| Crystal | Space group | Method | Remark | Result |
|---|---|---|---|---|
| W4MnFeB4 | P4/m | DFT (PBEsol) | - | DOS within ~0.2 eV of E<sub>F</sub> 0.444 states/eV per atom; spin polarization near the Fermi level -16.16 %; largest local magnetic moment (spin contribution) 1.667 Bohr magnetons |
| Au2AlSn | P-6m2 | PW91 | - | DOS within ~0.2 eV of E<sub>F</sub> 0.293 states/eV per atom; mean Fermi velocity ⟨v<sub>F</sub>⟩ 10.48 10⁵ m/s |
| TiMoS<sub>2</sub>Se<sub>2</sub> | P3m1 | vdW-DF-cx | doubtful | DOS within ~0.2 eV of E<sub>F</sub> 0.220 states/eV per atom |
| Ge5Si2C3 | Cm | r2SCAN meta-GGA | - | DOS within ~0.2 eV of E<sub>F</sub> 0.224 states/eV per atom |
| NbCrGe | P3m1 | DFT (PBEsol) | - | DOS within ~0.2 eV of E<sub>F</sub> 0.760 states/eV per atom; mean Fermi velocity ⟨v<sub>F</sub>⟩ 3.136 10⁵ m/s; Drude ħω_p (rms average over x, y and z) 3.933 eV; basal-plane Drude plasma energy ħω_p 4.066 eV; c-axis unscreened plasma energy 3.653 eV; direction-averaged resistivity scaling figure of merit (ρ<sub>0λ</sub>) 12.88 10⁻¹⁶ Ω m² |
| NbWSi4 | C2/m | WC | - | DOS within ~0.2 eV of E<sub>F</sub> 0.265 states/eV per atom |
| AgIn<sub>2</sub> | R3m | DFT (PBE) | - | DOS within ~0.2 eV of E<sub>F</sub> 0.392 states/eV per atom; mean Fermi velocity ⟨v<sub>F</sub>⟩ 9.616 10⁵ m/s |
| TaW4Ru3 | P4/mmm | DFT (PBE) | - | DOS within ~0.2 eV of E<sub>F</sub> 0.929 states/eV per atom |